Simulation summary

Al2CuAgS4 (space group I-42m) by hybrid DFT (HSE06) → computed smallest valence-to-conduction band separation at the same k-point 2.60 eV, computed E_g^SOC 2.58 eV, density ρ 3.68 g cm⁻³, formation energy ΔE_cp relative to the most competing phases 38 meV/atom